{"formula": "B2 Ga1 Lu1 O6", "sg": "R-3, No. 148", "xc": "DFT (PBEsol)", "G_Hill [GPa]": 82.71, "Hill-averaged Young's modulus [GPa]": 214.8, "c11 [GPa]": 354.3, "c12 [GPa]": 138.6}
{"formula": "Co2Ni3Al2", "sg": "C2/m", "xc": "DFT (PBEsol)", "average volume per atom [Å^3/atom]": 11.1}
{"formula": "Cd1 Mg1 P4 Si2", "sg": "I-4, No. 82", "case": "substitutional boron impurity at the silicon site (site 1 of 2), sublattice concentration 1/8", "xc": "hybrid DFT (HSE06)", "remark": "doubtful: it includes the strain energy of another functional's geometry", "ΔE_sub [eV]": 2.08}
{"formula": "Zr-Ta-Ir compound ZrTa2Ir9", "sg": "P4/mmm, No. 123", "case": "neutral tantalum vacancy, 24-atom simulation cell", "xc": "DFT (PBEsol)", "average DOS within approximately ±0.4 eV of the Fermi level [states/eV per atom]": 0.742}
{"formula": "WGeAs", "sg": "C2/m", "case": "neutral Ge vacancy, 36-atom cell, from the pure elements", "xc": "DFT (r2SCAN)", "energy of formation [eV]": 3.09}
{"formula": "Ru3PtGa4", "sg": "R-3m", "case": "Cd substituting for Ga (14-fold site), 1 in 16", "xc": "DFT (PBEsol)", "ΔE_sub [eV]": 1.62}
{"formula": "orthorhombic silicon diselenide", "sg": "Ibam, No. 72", "case": "substitutional molybdenum impurity at the silicon site, sublattice concentration 1/12", "xc": "r2SCAN+D3(BJ)", "lattice constant a [Å]": 5.825, "unit-cell parameter b [Å]": 9.873, "lattice parameter c [Å]": 5.886, "average distance from the impurity site to the 4 nearest atoms [Å]": 2.379, "per-atom volume change ΔV/V_0 [%]": 0.624}
{"formula": "LaPtI", "sg": "P-3m1", "xc": "r2SCAN+D3(BJ)", "formation enthalpy [eV/atom]": -1.57}
{"formula": "CsTl3Cd2Ti2O8", "sg": "P-4", "xc": "DFT (LDA)", "remark": "doubtful: it relaxed to a cell whose proportions differ from the given one's by over 8%", "average volume per atom [Å^3/atom]": 17.5}
{"formula": "CsRb3Pd2H8", "sg": "P-4", "xc": "DFT (r2SCAN)", "G_Hill [GPa]": 5.96, "Hill-averaged Young's modulus [GPa]": 15.65, "ΔE_mix vs. P42/mnm Cs2PdH4 and P42/mnm Rb2PdH4 [meV/atom]": 3.088, "Poisson's ratio ν_H in the Hill approximation": 0.313, "longitudinal sound velocity v_l (polycrystalline) [km/s]": 2.574, "polycrystalline transverse sound velocity [km/s]": 1.343}
{"formula": "CsRbH2Cl4", "sg": "I422", "case": "(100) surface, 14.3 Å film", "xc": "hybrid DFT (HSE06)", "surface energy per unit area [J/m2]": 0.07}
{"formula": "gallium aluminum antimonide Ga3Al2Sb5", "sg": "C2, No. 5", "case": "(100) surface plane, 14.5 Å slab", "xc": "HISS", "calculated direct gap E_g,dir [eV]": 0.965, "lab value": "Al0.4Ga0.6Sb (alloy, F-43m): band gap 1.16 eV (300 K, cast ingot, p-type 8.6e17 to 2.8e18 cm-3, optical)"}
{"formula": "In4GaAlN6", "sg": "P3", "xc": "hybrid DFT (HSE06)", "calculated widest band gap in the vicinity of the Fermi level [eV]": 1.500, "calculated occupied-unoccupied gap [eV]": 1.500}
{"formula": "sodium monouranate(100) surface", "sg": "Pbam, No. 55", "case": "11.4 Å slab", "xc": "DFT (PBEsol)", "surface energy per unit area [J/m2]": 0.52}
{"formula": "zinc molybdenum oxide Zn2Mo3O8", "sg": "P63mc, No. 186", "case": "substitutional arsenic impurity at the oxygen site (next to 2 Mo and 1 Zn), sublattice concentration 1/16", "xc": "DFT (r2SCAN)", "remark": "doubtful: the cells may differ in a second way, such as a distortion that only some of them made, so their differences needn't come from the stated change", "lattice constant a [Å]": 5.821, "lattice parameter c [Å]": 10.23}
{"formula": "Au8Zn2Sn", "sg": "C2/m", "case": "(100) surface, 21.2 Å film", "xc": "hybrid DFT (HSE06)", "average DOS within approximately ±0.2 eV of the Fermi level [states/eV per atom]": 0.230}
{"formula": "Ba2FeTaO6", "sg": "P4/mmm", "xc": "DFT (r2SCAN)", "remark": "not the ground state", "lattice constant a [Å]": 4.023, "lattice parameter c [Å]": 8.323}
{"formula": "Rh-Au-In compound RhAuIn4", "sg": "P4/mmm, No. 123", "case": "(101) surface plane, 14.8 Å slab", "xc": "DFT (PBEsol)", "remark": "doubtful", "average DOS within approximately ±0.2 eV of the Fermi level [states/eV per atom]": 0.484}
{"formula": "Sr-Al compound SrAl", "case": "thin film exposing the (11-20) face, thickness: approx. 9 Å", "xc": "optB88-vdW", "calculated band gap [eV]": 0.00}
{"formula": "C4 Mo1 Si2 Ta1", "sg": "P3m1, No. 156", "case": "substitutional tungsten impurity at the molybdenum site, sublattice concentration 1/4", "xc": "r2SCAN+SOC", "ΔE_sub [eV]": 0.04}
{"formula": "Ca2Rh6B", "sg": "Fm-3m", "xc": "DFT (PBEsol)", "average DOS within approximately ±0.2 eV of the Fermi level [states/eV per atom]": 0.711, "G_Hill [GPa]": 71.30, "Hill-averaged Young's modulus [GPa]": 187.9, "c11 [GPa]": 247.1, "c12 [GPa]": 133.8, "c44 [GPa]": 83.15}
{"formula": "MgNiSn2", "sg": "Cmmm", "case": "(100) surface, 9.2 Å film", "xc": "DFT (PBEsol)", "work function Φ [eV]": 4.17}
{"formula": "nickel tin antimonide Ni2SnSb", "sg": "Pbcm, No. 57", "xc": "DFT (r2SCAN)", "average volume per atom [Å^3/atom]": 17.0}
{"formula": "Sc-Zr-Zn compound ScZrZn2", "sg": "Cmcm, No. 63", "case": "(010) surface plane, 9.3 Å slab", "xc": "BEEF-vdW", "work function Φ [eV]": 4.05}
{"formula": "plutonium oxybromide(100) surface", "sg": "P4/nmm, No. 129", "case": "6.1 Å slab", "xc": "DFT (PBEsol)", "mean nearest-neighbor separation [Å]": 2.469, "film thickness (nucleus to nucleus) [Å]": 3.896, "minimum atomic pair distance r_min [Å]": 2.145}
{"formula": "La-Y-Zn-In compound LaYZn2In2", "sg": "P-3m1, No. 164", "xc": "PET-MAD-S 1.6 (machine-learned potential)", "lowest zone-center optical phonon frequency (negative if imaginary) [cm⁻¹]": 11.83}
{"formula": "Sr2Ga3", "sg": "Cmcm", "xc": "BLYP", "remark": "doubtful: it includes the strain energy of another functional's geometry", "formation enthalpy [eV/atom]": -0.56}
{"formula": "Cd4 S4 Te1 Zn1", "sg": "R3m, No. 160", "case": "substitutional copper impurity at the cadmium site (site 4 of 4), sublattice concentration 1/16", "xc": "DFT (r2SCAN)", "lattice constant a [Å]": 4.119, "lattice parameter c [Å]": 51.77, "average distance from the impurity site to the 4 nearest atoms [Å]": 2.347, "per-atom volume change ΔV/V_0 [%]": -2.276}
{"formula": "Au-In compound Au5In", "sg": "P4/mmm, No. 123", "xc": "mBEEF", "average DOS within approximately ±0.4 eV of the Fermi level [states/eV per atom]": 0.324}
{"formula": "strontium molybdate(100) surface", "sg": "Cmcm, No. 63", "case": "11.4 Å slab", "xc": "SevenNet-l3i5 (machine-learned potential)", "surface energy per unit area [J/m2]": 0.21}
{"formula": "Cd1 Pb3 S1 Se1 Te2", "sg": "Fmmm, No. 69", "xc": "DFT (r2SCAN)", "conduction-band effective mass [mₑ]": 0.19}
{"formula": "As1 In3 P2", "sg": "Pmn21, No. 31", "xc": "DFT (PBEsol)", "lowest zone-center optical phonon frequency (negative if imaginary) [cm⁻¹]": 42.99}